At the rigid-ion Morse (force field) level, rhombohedral Mg$_2$ZrTiO$_6$ (R3) shows a cell volume per atom of 11.0 Å³/atom.

According to PET-OMat-S+D3(BJ) (machine-learned potential), rhombohedral Lu$_6$MoO$_{12}$ (R-3) (-2% uniaxial strain parallel to [0001]) has a cell volume per atom of 12.4 Å³/atom.

According to HSE06 hybrid DFT, rhombohedral HgZn$_6$S$_7$ (R3m) has a cell volume per atom of 20.7 Å³/atom.

According to r2SCAN meta-GGA, rhombohedral ordered SnS$_{0.2}$Te$_{0.8}$ (R3m) (+1% isotropic strain within the (11-20) plane) has a cell volume per atom of 31.6 Å³/atom.

At the PET-OMAD-S+D3(BJ) (machine-learned potential) level, orthorhombic P$_2$S$_3$ (Pnma) shows a cell volume per atom of 17.8 Å³/atom.

According to SOGGA, tetragonal ScTiHf$_2$Pd$_{12}$ (I4/mmm) (-1.5% uniaxial strain parallel to [100]) has a cell volume per atom of 14.9 Å³/atom.

At the N12 level, rhombohedral Hf$_5$Ti$_2$N$_3$ (R-3m) shows a cell volume per atom of 14.8 Å³/atom.

According to rMS-RPBEl, Y2Pt2In (P4/mbm) has a cell volume per atom of 22.0 Å³/atom.

According to DFT (PBEsol), trigonal BaMnOsO$_6$ (P312) (-1.5% isotropic strain within the (0001) plane) (remark: doubtful) has a cell volume per atom of 13.9 Å³/atom.

According to SCAN, tetragonal Pb$_3$HgTe$_4$ (P4/mmm) (2 GPa) has a cell volume per atom of 31.3 Å³/atom.

According to WC, cubic AgPdSn (F-43m) has a cell volume per atom of 20.2 Å³/atom.

At the MACE-MPA-0 (machine-learned potential) level, trigonal Ni$_5$Ag$_3$In$_4$ (P3m1) (+4.5% uniaxial strain parallel to [11-20]) shows a cell volume per atom of 16.1 Å³/atom.

At the PET-OMAD-S (machine-learned potential) level, monoclinic Pb$_3$Sn$_2$CdS$_6$ (C2/m) shows a cell volume per atom of 24.0 Å³/atom.

According to MACE-MPA-0 (machine-learned potential), ScMn2In4 (I4/mmm) has a cell volume per atom of 20.5 Å³/atom.

According to HSE06 hybrid DFT, BaSrCaPbSe4 (P-1) (P2/m order) has a cell volume per atom of 30.8 Å³/atom.

At the r2SCAN meta-GGA level, tetragonal NbGeO$_4$ (I-4) shows a cell volume per atom of 21.6 Å³/atom.